compound; symmetry; case; functional; remark; result
Zr diffusion along the Σ13 (320)[001] symmetric tilt grain boundary in fcc Cu; -; -; DFT-r2SCAN; this method missed its lab check; "energy of the substitutional Zr above the most stable state of Zr there 0.00 eV; energy of the pair of substitutional Zr and a vacancy on Cu sites above the most stable state of Zr there 0.04 eV; energy of the Zr interstitial or interstitialcy above the most stable state of Zr there 0.06 eV"
SiO2(101) (α-cristobalite) terminated by 2.4 OH and 2.4 trimethylsilyloxy groups per nm²; -; "band of the antisymmetric Si-C stretch of CH3 bonded to Si (mixed with the rock of CH3 bonded to Si; one mode per cell) at the reacting site after the step O-H* + SiMe3(NMe2) → O-SiMe3* + HNMe2, 1.6 nm² cell"; rev-vdW-DF2; "one of several forms of this termination; the product may have lower forms"; mean length of the stretching bonds 1.876 Å
IrCl adsorbed on Al/Ir-terminated IrAl(110) precovered with 6.8 Al(CH3) per nm²; -; 1.02 nm² cell; RPBE//rev-vdW-DF2; the same calculation in rev-vdW-DF2 missed its lab check on clean surfaces; "formation energy (against Ir(s), HCl(g) and H2(g)) -1.09 eV; change in adsorption energy from the clean surface (positive if weaker) -1.30 eV"
amorphous multicomponent oxide with In, Ga and Zn cations in a mole ratio of 1:3:6; -; "Zn atom (neighbours O at 1.90, 1.93 and 2.08 Å; H at 1.68 Å; nearest metal Ga at 3.05 Å; 1.68 Å from the defect) at an O vacancy with one H 4.0 Å away (charge -1; as H on metal; the missing O was bonded to 2 Ga and 2 Zn; the metals nearest to the vacant site are Ga at 1.3 Å, Zn at 1.8 Å, Zn at 2.0 Å, Zn at 3.1 Å and Ga at 3.6 Å)"; DFT-r2SCAN; "not checked against measurements; a learned potential made the glass; metals trap two of the electrons, and in HSE06 such forms are almost never as stable as charge +1; includes a lasting rearrangement of the glass; without the cell's charged background, about 0.2 eV higher per unit of positive charge; with the core hole its sign may differ"; "initial-state Zn 1s binding-energy shift (relative to its element's mean in the defect-free film) 0.02 eV; initial-state Zn 1s binding-energy shift (relative to the same atom without the defect) 0.34 eV"
a Ge dangling bond (backed by three Ge) with N in place of the Ge near the interface of GeO2 on Ge(001); -; 1.4 Å into the Ge from interface 2; HISS; "one site in one model; shallow levels aren't counted"; "stable charge with the Fermi level at the VBM of Ge 0.00 e; stable charge with the Fermi level at the CBM of Ge -2 e"
amorphous gallium zinc oxide with an atomic Ga:Zn ratio of 2:1; -; "O atom (of a hydroxyl; neighbours Ga at 1.99 Å (which has 5 O), Ga at 2.01 Å (5 O); H at 0.966 Å; 0.97 Å from the defect) at interstitial H (charge -1; as a hydroxyl; nearest metals Ga at 2.5 Å, Ga at 2.5 Å, Ga at 2.6 Å, Ga at 3.0 Å and Ga at 3.1 Å)"; LAK ΔSCF on r2SCAN geometries; "a learned potential made the glass; metals trap two of the electrons; includes a lasting rearrangement of the glass; without the cell's charged background, about 0.2 eV higher per unit of positive charge"; core-level O 1s binding-energy shift (relative to its element's mean in the defect-free film) 0.63 eV
a Zn vacancy with added 2 H near the interface of amorphous Al2O3 on ZnO(11-20); -; 2.3 Å into the ZnO from interface 1; DFT-HSE06; "one site in one model; this method missed its lab check"; transition level above valence band of ZnO (+2/0) 0.86 eV
amorphous indium gallium oxide with an atomic In:Ga ratio of 1:5; -; O atom (neighbours Ga at 1.84 Å (which has 4 O), Ga at 1.90 Å (5 O), Ga at 1.98 Å (6 O)), defect-free, quenched sample 1, 1 eV broadening, energy scale calibrated to ZnO's measured peak; r2SCAN with half a core hole; "not checked against measurements; a learned potential made the glass"; "peak cross-section of the O K-edge absorption (1st of 3 peaks) 1.05 Mb; peak cross-section of the O K-edge absorption (2nd of 3 peaks) 0.86 Mb; peak cross-section of the O K-edge absorption (3rd of 3 peaks) 1.08 Mb"
the gas-phase protolysis Ta(CH3)3Cl2 + HI → Ta(CH3)3ClI + HCl; -; -; PBE0-D3(BJ)//ωB97X-D3(BJ); the same calculation in ωB97M-V missed its lab check on activation energies; activation enthalpy at 298 K (from separated reactants, singlet path) 48.3 kJ/mol
c-elemental silicon; -; nearest-neighbor S_Si–Sn_Si pair, in its lowest form at each charge; DFT-HSE06; -; "change in formation energy at a hydrostatic volume change of -1.5% (charge 0) 86 meV; change in formation energy at a hydrostatic volume change of +1.5% (charge 0) -88 meV; change in formation energy at -2% biaxial strain in the (001) plane in the most favourable orientation (charge 0) 65 meV; change in formation energy at +2% biaxial strain in the (001) plane in the most favourable orientation (charge 0) -227 meV; change in formation energy at -1% strain under uniaxial stress along [110] in the most favourable orientation (charge 0) 11 meV; change in formation energy at +1% strain under uniaxial stress along [110] in the most favourable orientation (charge 0) -70 meV"
a shorted capacitor of wurtzite Al0.67Sc0.33N (0001) between Mo(110) electrodes; -; 8 cation planes thick, ordered alloy with zigzag chains of the rarer cation, at -1% biaxial strain, bcc Mo strained to fit the film, abrupt single-domain model; r2SCAN+rVV10; "this method missed its lab check; the electrode is strained by up to 5.3%; includes any change in the interface's bonding"; "change in the electron barrier on polarization switching (pointing away from the electrode minus toward it) 0.10 eV; effective screening length 0.004 Å"
BiSbTe3; P2/m; O_Te, an ordered alloy, on the 2n site with 1 Sb + 2 Bi neighbours at a mean 3.04 Å; DD-RSH-CAM; -; "distance from the O atom to its nearest neighbour, Sb (charge 0) 2.00 Å; displacement of the O atom from the lattice site (charge 0) 1.21 Å"